DFT results

TiAl5 (P6322) by DFT (r2SCAN) → DOS(E_F) 0.40 per eV per atom
Gd₄RhCd (F4̄3m, cubic) by DFT (r2SCAN) → PDOS(E_F) of gadolinium 5d orbitals per eV per atom of Gd 0.61, PDOS(E_F) of gadolinium 4f orbitals per eV per atom of Gd 0.021, PDOS(E_F) of rhodium 4d orbitals per eV per atom of Rh 0.13, PDOS(E_F) of cadmium 4d orbitals per eV per atom of Cd 0.010
ZrGaSb (Fdd2, orthorhombic) by DFT (r2SCAN) → average Zr Bader charge 1.29 e, average Ga Bader charge -0.44 e, average Sb Bader charge -0.85 e
HfRh₂Ir (P4/mmm, tetragonal) by DFT (r2SCAN) → average atomic basin volume of hafnium from Bader analysis 11.3 Å3, average atomic basin volume of rhodium from Bader analysis 15.6 Å3, average atomic basin volume of iridium from Bader analysis 18.0 Å3
Hf₂MoSn (P4/mmm, tetragonal) by DFT (r2SCAN) → EFG V_zz (Hf) -2.75 ×10²¹ V/m², Hf-site field-gradient asymmetry parameter 0.00, magnitude of the Hf quadrupole coupling constant 224 MHz, highest nuclear quadrupole resonance frequency of hafnium 47.9 MHz, EFG V_zz (Mo) 10.1 ×10²¹ V/m², Mo-site field-gradient asymmetry parameter 0.00
WO₂ (P4₂/mnm, tetragonal) by r2SCAN+U → CIE L* 50, a* value 0.00, b* 22, chroma C* 22
ordered BaIn₁.₅Ga₀.₅Al₂ (P4̄m2, tetragonal) by DFT (r2SCAN) → absorptive part of the interband relative permittivity at 0.5 eV 34, absorptive part of the interband relative permittivity at 0.75 eV 28, absorptive part of the interband relative permittivity at 1 eV 19, absorptive part of the interband relative permittivity at 1.25 eV 20, absorptive part of the interband relative permittivity at 1.5 eV 25, absorptive part of the interband relative permittivity at 2 eV 29
ordered K₀.₅Li₀.₅SrCl₃ (R3, rhombohedral) by r2SCAN+rVV10 → effective mass of electrons 0.46 m_e
MgInSn₆ (P4/mmm, tetragonal) by DFT (r2SCAN) → average Mg Bader charge 1.47 e, average In Bader charge 0.16 e, average Sn Bader charge -0.27 e
MgAu3Zn2 (P4/mmm) by DFT (r2SCAN) → PDOS(E_F) of gold 5d orbitals per eV per atom of Au 0.049, PDOS(E_F) of zinc 3d orbitals per eV per atom of Zn 0.004
Y₄GaSbTe₂ (P2/m, monoclinic) by r2SCAN+rVV10 → magnitude of the Sb quadrupole coupling constant 27.1 MHz, highest nuclear quadrupole resonance frequency of antimony 8.13 MHz
Sr₂PtIrO₆ (C2/m, monoclinic) by hybrid DFT (HSE06) → theoretical bandgap 1.16 eV
ScPd₆Tl (P4/mmm, tetragonal) by DFT (r2SCAN) → absorptive part of the interband relative permittivity at 3 eV 15, absorptive part of the interband relative permittivity at 5 eV 6.3
AgScMo2O8 (P-3m1) by hybrid DFT (HSE06) → theoretical lowest direct bandgap 4.46 eV, theoretical fundamental gap including spin–orbit effects 4.38 eV
In₅Sn (C2/m, monoclinic) by DFT (r2SCAN) → formation energy from the elements 0.02 eV/atom
C₁₃H₁₂Cl₂N₄OPb (P1̄, triclinic) by hybrid DFT (HSE06) → theoretical bandgap 3.16 eV